## V_O+H complex in a-InSiO with In:Si = 14:1, mean value over the sites
DD-PBE0 results
remark: a learned potential made the glass; not checked against measurements
vacancy-filling energy per H relative to H₂ gas, with charge +2 empty and +1 filled and the Fermi energy at the conduction-band minimum (negative if favorable): -0.17 eV